Simulation summary

compound & symmetry & method & result \\
\hline
CsTlPuTe3 & P21/m & r²SCAN+rVV10 & site-resolved magnetic moment (Pu) 4.74 μ_B \\
uranium neptunium oxide U2NpO6 & P-3m1 & r²SCAN+U & site-resolved magnetic moment (U) 1.70 μ_B; site-resolved magnetic moment (Np) 2.72 μ_B \\
intermetallic Fe4NiPt3 & C2/m & DFT (r2SCAN) & site-resolved magnetic moment (Ni) 0.84 μ_B \\
barium copper uranium selenide Ba2Cu2USe5 & C2/m & r²SCAN+rVV10 & site-resolved magnetic moment (U) 2.03 μ_B \\
rubidium silver rhenium chloride RbAg2ReCl8 & P-1 & r²SCAN+rVV10 & site-resolved magnetic moment (Ag) -0.13 μ_B; site-resolved magnetic moment (Re) 1.62 μ_B \\
Cs2Y7CBr18 & R-3 & r²SCAN+rVV10 & site-resolved magnetic moment (C) -0.06 μ_B \\
lanthanum manganese iron silicide La2Mn3FeSi4 & P-4m2 & DFT (r2SCAN) & site-resolved magnetic moment (La) 0.05 μ_B; site-resolved magnetic moment (Fe) -1.18 μ_B \\
intermetallic NiPdPtZn & I-4m2 & DFT (r2SCAN) & site-resolved magnetic moment (Ni) 1.00 μ_B; site-resolved magnetic moment (Pd) 0.18 μ_B; site-resolved magnetic moment (Pt) 0.21 μ_B \\
lanthanum manganese telluride La6MnTe2 & P-62m & r²SCAN+rVV10 & site-resolved magnetic moment (Mn) 3.98 μ_B \\
sodium calcium protactinium sulfide Na2Ca3PaS6 & C2/m & DFT (r2SCAN) & site-resolved magnetic moment (Pa) 0.94 μ_B \\
uranium titanium sulfide UTi3S8 & C2/m & r²SCAN+rVV10 & site-resolved magnetic moment (U) 1.51 μ_B \\
intermetallic Fe3Rh & P4/mmm & DFT (r2SCAN) & site-resolved magnetic moment (Rh) 0.97 μ_B \\
lanthanum copper iron oxide La2CuFeO6 & C2/m & r²SCAN+U & site-resolved magnetic moment (Cu) -0.90 μ_B; site-resolved magnetic moment (Fe) 3.76 μ_B \\
barium strontium iridium oxide BaSrIrO4 & I4mm & DFT (r2SCAN) & site-resolved magnetic moment (Ir) 0.44 μ_B \\
intermetallic Ti3NbIn & Cmcm & DFT (r2SCAN) & site-resolved magnetic moment (Nb) -0.11 μ_B \\
intermetallic V2Ni9Cu & P4/mmm & DFT (r2SCAN) & site-resolved magnetic moment (V) -0.06 μ_B; site-resolved magnetic moment (Cu) 0.04 μ_B \\
rubidium chromium uranium sulfide Rb2Cr2US6 & C2/m & r²SCAN+rVV10 & site-resolved magnetic moment (Cr) 2.83 μ_B; site-resolved magnetic moment (U) 1.89 μ_B \\
magnesium manganese tin fluoride MgMnSnF6 & P312 & r²SCAN+U & site-resolved magnetic moment (Mn) 4.26 μ_B \\
copper cobalt manganese oxide Cu2Co3MnO8 & P4332 & r²SCAN+U & site-resolved magnetic moment (Cu) -0.42 μ_B; site-resolved magnetic moment (Mn) 2.84 μ_B \\
intermetallic Y6MgIn & P4/mmm & DFT (r2SCAN) & site-resolved magnetic moment (In) -0.07 μ_B \\
calcium magnesium manganese oxide CaMg30MnO32 & P4/mmm & r²SCAN+U & site-resolved magnetic moment (Mn) 4.09 μ_B \\
Na3PuBr7 & Cm & r²SCAN+rVV10 & site-resolved magnetic moment (Pu) 4.03 μ_B \\
La2MnAu3Ge4 & P-4m2 & DFT (r2SCAN) & site-resolved magnetic moment (La) 0.04 μ_B; site-resolved magnetic moment (Mn) 3.97 μ_B \\
cesium palladium neptunium telluride Cs2Pd2NpTe4 & C2/m & r²SCAN+rVV10 & site-resolved magnetic moment (Pd) -0.13 μ_B; site-resolved magnetic moment (Np) 3.53 μ_B \\
barium indium germanide Ba2InGe & Amm2 & DFT (r2SCAN) & site-resolved magnetic moment (In) 0.07 μ_B \\
europium ruthenium rhodium germanide EuRuRhGe2 & I-4m2 & DFT (r2SCAN) & site-resolved magnetic moment (Eu) 6.74 μ_B; site-resolved magnetic moment (Ru) -0.05 μ_B \\
silver mercury gold fluoride Ag2HgAuF8 & P-1 & DFT (r2SCAN) & site-resolved magnetic moment (Ag) 0.31 μ_B \\
magnesium iron chromium oxide MgFeCr4O8 & Cm & r²SCAN+U & site-resolved magnetic moment (Fe) -3.31 μ_B \\
NiRhIrO6 & P-31c & r²SCAN+U & site-resolved magnetic moment (Ni) -1.60 μ_B; site-resolved magnetic moment (Rh) 0.56 μ_B; site-resolved magnetic moment (Ir) 0.89 μ_B; site-resolved magnetic moment (O) 0.26 μ_B \\
intermetallic Fe8Zn & I4/mmm & DFT (r2SCAN) & site-resolved magnetic moment (Zn) -0.10 μ_B \\
lithium chromium bromide Li6CrBr8 & I4/mmm & r²SCAN+U & site-resolved magnetic moment (Cr) 3.60 μ_B \\
YbUSi2O7 & C2 & r²SCAN+U & site-resolved magnetic moment (Yb) -0.44 μ_B; site-resolved magnetic moment (U) 2.04 μ_B \\